Within r2SCAN+rVV10, W2LaAs5 (No. 14) is found to have a volume of 21.0 Å³ per atom.
RuGa2O6 (No. 12) was studied in r2SCAN (remark: the magnetic order is undecided), where its net moment equals 0.00 μB per atom.
NiYB (No. 194) (no spin) was studied in r2SCAN, where its energy of formation equals -0.40 eV per atom.
Within r2SCAN+rVV10, ordered Ge0.5Si0.5Se2 (No. 2) is found to have a calculated band gap of 1.83 eV.
Within r2SCAN, aluminium nitride (AlN) (No. 205) is found to have a calculated band gap of 2.89 eV. In experiments on AlN (2H, P63mc), the band gap is 6.2 eV (direct).
strontium dioxide (SrO2) (No. 187) was studied in HSE06, where its calculated least direct gap equals 4.57 eV and its calculated band gap with spin-orbit coupling equals 3.73 eV.
Ir8OsMn3B4 (No. 160) was studied in r2SCAN, where its shear modulus equals 133 GPa and its Young's modulus equals 343 GPa.
B5AsN4 (No. 1) was studied in r2SCAN+rVV10, where its energy of formation equals -1.08 eV per atom.
Within r2SCAN, the (112) surface of vanadium monophosphide (VP) (No. 109) is found to have a surface energy of 2.15 J/m².
Within r2SCAN+DMFT at 600 K with a fixed double counting, paramagnetic, ordered Ta0.125Nb0.875Mn2Sn (No. 107) is found to have a paramagnet's gap by DMFT of 0.0 eV, a largest instantaneous local moment along one axis by DMFT of 2.52 μB and a paramagnet's largest lasting local moment along one axis by DMFT of 1.59 μB.
In2TeSe4 (No. 2) was studied in r2SCAN+rVV10, where its net moment equals 0.00 μB per atom.
Within r2SCAN, Ru4As3 (No. 62) is found to have a shear modulus of 64 GPa and a Young's modulus of 173 GPa.